## amorphous In-Zn mixed oxide with a molar In-to-Zn ratio of 5:1, O atom (bonded to 3 In and 1 Zn; 3.63 Å from the defect) at an O vacancy (charge 0; the missing O was bonded to 2 In and 2 Zn; nearest metals In at 1.6 Å, Zn at 1.9 Å, In at 2.2 Å, Zn at 2.7 Å and In at 3.8 Å)
DFT-r2SCAN results
remark: such values missed their lab check; a learned potential made the glass; it may ionize in a larger cell
quadrupole coupling C_Q of ¹⁷O: 1.49 MHz
field-gradient asymmetry η: 0.63

## amorphous InGaZnO_x (In/Ga/Zn molar ratio 4/1/1), O atom (neighbours In at 2.01 Å (which has 5 O), In at 2.05 Å (6 O), In at 2.24 Å (5 O); 3.49 Å from the defect) at an O vacancy holding one H (charge -1; as H on metal; the missing O was bonded to 3 In; nearest metals In at 2.0 Å, In at 2.1 Å, In at 2.3 Å, In at 3.1 Å and In at 3.3 Å)
LAK on r2SCAN geometries results
remark: such values missed their lab check; a learned potential made the glass; metals trap two of the electrons, and in HSE06 such forms are almost never as stable as charge +1; includes a lasting rearrangement of the glass
quadrupole coupling C_Q of ¹⁷O: -4.99 MHz
field-gradient asymmetry η: 0.73

## pristine Ru(0001), Cl atom (bonded to P) of intact adsorbed PCl3, coverage 0.99 per nm²
r2SCAN ΔSCF on r2SCAN+rVV10 geometries results
remark: its lab check passed, but had no case like this; at best metastable, as a reacted form is lower
core-level Cl 2p3/2 binding energy (from the Fermi level, calibrated to one measured line): 199.09 eV

## (010) β-Ga2O3 hydroxylated to 5.8 bridging and 5.8 terminal OH/nm², C atom (in C2H5O; bonded to 2 H, O and C) of the adsorbed product of the step OH* + EtOH → OEt* + H2O, coverage 0.73 per nm²
HSE06 ΔSCF on r2SCAN+rVV10 geometries results
remark: not checked against measurements; the product may have lower forms
core-level C 1s binding-energy shift (relative to C bonded to 2 H, O and C in gaseous EtOH): -1.39 eV

## Mg at the Σ11 STGB (boundary plane (332), tilt axis [1-10]) in fcc Cu, 0.83 solute atoms per nm²
RPBE results
remark: the same calculation in r2SCAN missed its lab check
segregation energy from its most stable site in bulk Cu (negative if bound) (most stable site): -0.41 eV

## ZrN in Fm-3m, in compression along [110], other stresses relaxed
DFT-r2SCAN results
Young's modulus (at small strain): 357 GPa

## MgO in Fm-3m, B on Mg's site next to B on Mg's site, charge -1, C2v symmetry, local vibrational mode: the highest of 5, shared by the defect's B and B
DFT-r2SCAN results
remark: its lab check passed, but had no case like this
isotope shift of the harmonic wavenumber (¹⁰B in place of ¹¹B at both of the defect's B): 65.8 cm-1

## m-HfO2, defect pair of a Ba dopant on a Hf site and a Sn dopant on a Hf site (Ba_Hf–Sn_Hf), in its lowest form at each charge
DFT-HSE06 results
remark: not checked against measurements
change in formation energy at a hydrostatic volume change of -1.5% (charge -2, Fermi level at the valence band top): 416 meV
change in formation energy at a hydrostatic volume change of +1.5% (charge -2, Fermi level at the valence band top): -422 meV
change in formation energy at +2% biaxial strain in the (001) plane (charge -2, Fermi level at the valence band top): -766 meV
change in formation energy at -1% strain under uniaxial stress along [100] (charge -2, Fermi level at the valence band top): 199 meV
change in formation energy at +1% strain under uniaxial stress along [100] (charge -2, Fermi level at the valence band top): -212 meV

## hydroxylated, reconstructed SrO-terminated (001) surface of tetragonal SrTiO3, with OH bridging two Sr and lattice OH, after replacing 5.0 OH per nm² by F, 1.21 nm² cell
r2SCAN+rVV10 results
mean Bader charge before the modification (surface Ti bonded to 1 F of the added atoms): 2.33 e
mean Bader charge after the modification (surface Ti bonded to 1 F of the added atoms): 2.32 e
mean length of the intact back bonds to O before the modification (surface Ti bonded to 1 F of the added atoms): 1.930 Å
mean length of the intact back bonds to O after the modification (surface Ti bonded to 1 F of the added atoms): 1.923 Å

## h-BN in P63/mmc, Si on B's site, at the measured lattice, charge 0, spin 1/2, about C3v symmetry, nucleus: B with 3 N at 1.45 Å, 4.05 Å from the atom with the most spin, mean of 3 alike
r2SCAN on HSE06 geometries results
quadrupole coupling eQVzz/h of ¹¹B: 3.75 MHz
net spin on the atom (in its Voronoi cell): 0.001 electrons

## α-cristobalite SiO2(101) surface with 4.9 single silanol groups per nm², band of the O-H stretch of weakly hydrogen-bonded OH bonded to Si (the lower in wavenumber of 2 such; 2 modes per cell) at the reacting site before the step O-H* + Mo(NtBu)2(NMe2)2 → O-Mo(NtBu)2(NMe2)* + HNMe2, 1.6 nm² cell
rev-vdW-DF2 results
mean length of the stretching bonds: 0.981 Å

## antipolar Pbca phase of HfO2 with Sc substituted on 6.25% of the cation sites and 1.56% of the O sites vacant for charge compensation, clamped to the polar phase's (111) plane at -2% biaxial strain, in its own lowest orientation, one quasi-random Hf30Sc2O63 cell
r2SCAN+rVV10 results
remark: not checked against measurements
shortest edge of the pseudocubic cell: 4.964 Å
middle edge of the pseudocubic cell: 5.023 Å
longest edge of the pseudocubic cell: 5.184 Å

## the reaction CH2OH* → CHOH* + H* on Mo/Si-terminated tetragonal MoSi2(110)
RPBE//rev-vdW-DF2 results
remark: not checked against measurements
reaction energy (each species adsorbed separately): 0.35 eV

## layered hexagonal (held flat) AlN with Mg on 12.5% of the cation sites and Zr on 12.5% of the cation sites, with the dopants filling adjacent basal planes in turn, stress-free, Al36Mg6Zr6N48 cell
HSE06 on r2SCAN+rVV10 geometries results
remark: not checked against measurements
highest filled level relative to the wurtzite phase's (aligned at the anions): 0.22 eV
lowest empty level relative to the wurtzite phase's (aligned at the anions): 0.59 eV

## substitutional W on an Zn site with added H near the amorphous Al2O3/amorphous InGaZn4O7 interface, 2.7 Å into the amorphous InGaZn4O7 from interface 1
DFT-HSE06 results
remark: one site in one model
net spin moment (charge state +5): 0.00 μB

## reaction 2 Ni(iPr-amd)2(g) + 5 Al(CH3)3(g) → Ni2Al3(s) + 2 Al(iPr-amd)(CH3)2(g) + 2 CH3CHCH2(g) + 2 CH3CCH(g) + 2 CH3CN(g) + 2 CH2NH(g) + 4 C2H2(g) + 23/2 H2(g) + CH4(g), iPr-amd: N,N'-diisopropylacetamidinate
RPBE//rev-vdW-DF2 results
remark: this method missed its lab check, putting depositions too far uphill
electronic reaction energy: 12.68 eV
reaction free energy with each gas at 1 bar (200 °C): -2.43 eV
reaction free energy with each gas at 1 bar (300 °C): -4.99 eV
reaction free energy with each gas at 1 bar (400 °C): -7.56 eV

## reaction Al(N(CH3)2)2(Cp)* → Al(N(CH3)2)(Cp)* + N(CH3)2* on Al-terminated RuAl(100)
harmonic transition-state theory on rev-vdW-DF2 results
remark: this method missed its lab check on barriers; an adsorbate's ring lies on the surface, and has nearly left its metal
log10 of the forward rate constant in s⁻¹ (200 °C): 4.7
log10 of the forward rate constant in s⁻¹ (300 °C): 6.2
log10 of the forward rate constant in s⁻¹ (400 °C): 7.3

## reaction Ni(Me-amd)2(g) → Ni(s) + 7/2 C(s) + 2 N2(g) + 9/2 CH4(g), Me-amd: N,N'-dimethylacetamidinate
optB88-vdW//rev-vdW-DF2 results
remark: this method missed its lab check, putting depositions too far uphill
electronic reaction energy: -3.75 eV
reaction free energy with each gas at 1 bar (200 °C): -7.54 eV
reaction free energy with each gas at 1 bar (300 °C): -8.24 eV
reaction free energy with each gas at 1 bar (400 °C): -8.92 eV

## cubic ZnS:I (F-43m) with I_S on 3.12% of S sites, 8.0×10²⁰ cm⁻³, periodic array of neutral dopants, at the undoped r2SCAN lattice, no spin-orbit coupling
TASK on r2SCAN geometries results
remark: not checked against measurements
number of free electrons per dopant: 1

## Zr_i in a-SiN:H ([H] = 20 at.%), charge 0, mean over cells
r2SCAN+rVV10 on r2SCAN geometries results
remark: not checked against measurements; the glass is a bond-switching model; a lower path may be missing; a saddle is unconfirmed; the guest binds to a flaw of the glass in some cells
barrier to migrate 10 Å from its lowest site: 5.19 eV

## SiC in P63mc, In_Si at the Si core of the basal-plane 90° Shockley partial dislocation, 4H polytype, Burgers vector 1/3⟨1-100⟩, line along ⟨11-20⟩, glide plane (0001), core structure: glide set, with the single-period reconstruction, one defect per 12.3 Å of line
DFT-r2SCAN results
remark: not checked against measurements
transition level above the bulk valence band (+1/-1, at the core): 0.83 eV
transition level above the bulk valence band (0/-1, in the bulk): 0.22 eV

## gaseous SiClBrI2, name: bromochlorodiiodosilane
G0W0@ωB97X-D3(BJ)//ωB97X-D3(BJ) results
remark: not checked against measurements
binding energy of occupied level 11 (counted from the highest, with levels of like energy grouped): 21.5 eV
binding energy of occupied level 12 (counted from the highest, with levels of like energy grouped): 22.2 eV
binding energy of occupied level 13 (counted from the highest, with levels of like energy grouped): 24.8 eV
binding energy of occupied level 14 (counted from the highest, with levels of like energy grouped): 26.1 eV

## anatase TiO2 co-doped with 1 Al and 1 V on Ti sites per 16 formula units, lowest arrangement found, stress-free, space group Pm, the ideal anatase cell's axes a ≤ b
r2SCAN+rVV10 results
remark: not checked against measurements; includes local shifts around the defects
mean polar displacement of Ti along a: 0.000 Å
mean polar displacement of Ti along b: 0.006 Å
mean polar displacement of Ti along c: 0.001 Å

## gas-phase oxygen transfer Ir(C2H4)(acac) + N2O → IrO(C2H4)(acac) + N2, acac: acetylacetonate
PBE0-D3(BJ)//ωB97X-D3(BJ) results
remark: the same calculation in ωB97M-V missed its lab check on transition metals' reaction enthalpies; strong spin-orbit coupling is left out
reaction enthalpy at 298 K: -246.0 kJ/mol

## hydroxylated hexagonal La2O3(0001) (10.0 OH/nm²), C atom (in C4H13N2OTi; bonded to 3 H and N; one of 4 alike) of the adsorbed product of the step O-Ti(NMe2)3* + H2O → O-Ti(NMe2)2(OH)* + HNMe2 (earlier: Ti(NMe2)4 binds at O-H and loses NMe2 as HNMe2), coverage 0.83 per nm²
r2SCAN on r2SCAN+rVV10 geometries results
remark: one of several forms of this termination; the surface is metastable, as it has a lower form; the product may have lower forms
Bader charge of C (ground state): 0.39 e
range of the initial-state C 1s shifts over the like atoms (highest less lowest): 0.30 eV

## wurtzite GaN in P63mc, In on Ga's site next to Mn on Ga's site, charge +2, spin 1, about C1 symmetry, nucleus: Ga with 4 N at 1.92 to 2.04 Å, 3.24 Å from the atom with the most spin, mean of 2 alike
DFT-HSE06 results
remark: the isotropic part lacks core polarization
isotropic ⁶⁹Ga hyperfine coupling a: 26.1 MHz
axial ⁶⁹Ga hyperfine coupling b (A∥ = a + 2b): 1.83 MHz

## the reaction Rh(CH2CHCHCH2)(Cp)* → Rh(CH2CHCCH2)(Cp)* + H* on Rh(111)
optB88-vdW//rev-vdW-DF2 results
remark: the same calculation in rev-vdW-DF2 missed its lab check; an adsorbate's ring lies on the surface, and has nearly left its metal
activation barrier from the adsorbed reactant: 0.76 eV

## bare Mo(110), N atom (bonded to H, C and Si, and to Mo of the surface; one of 2 alike) of intact adsorbed SiH2(NHtBu)2, coverage 0.65 per nm²
PBEsol ΔSCF on r2SCAN+rVV10 geometries results
remark: not checked against measurements; at best metastable, as a reacted form is lower
core-level N 1s binding-energy shift (relative to N bonded to H, C and Si in gaseous SiH2(NHtBu)2, after adding the adsorbate-free surface's work function): -0.06 eV

## WC in P-6m2, S hopping between interstitial positions, at rest S takes a site of C and pushes that atom out
DFT-r2SCAN results
remark: not checked against measurements; the small cell strains the saddle, raising its energy; a lower path may have been missed
migration barrier for diffusion in three dimensions (without zero-point energy): 5.10 eV
migration barrier for diffusion in three dimensions (with zero-point energy): 5.10 eV

## gas-phase dissociation Mo(NCMe)2 → Mo(NCMe) + MeCN, NCMe: acetonitrile
B2GP-PLYP-D3(BJ)//ωB97X-D3(BJ) results
remark: not checked against measurements
bond dissociation energy at 0 K: 1.95 eV

## β-Si3N4, defect pair of a Mg dopant on a Si site and a Ti dopant on a Si site (Mg_Si–Ti_Si), net spin 0 μB at charge 0 and 1 μB at charge -1, in a metastable form at charge -1
DFT-r2SCAN results
remark: the spin is unsure; from an extrapolated curve; such values missed their lab check
relaxation energy (charge 0, from the geometry of charge -1): 4.51 eV

## monoclinic ZrO2 in P21/c, Ni on Zr's site, net spin 2 μB at charge 0 and 1 μB at charge -1
DFT-r2SCAN results
remark: the same atoms are lower as another defect; the spin is unsure; the host also self-traps holes; from an extrapolated curve; such barriers missed their lab check, and real ones can be far lower
classical capture barrier from the configuration-coordinate curves (hole capture at charge -1): 0.08 eV
Marcus capture barrier (hole capture at charge -1): 0.10 eV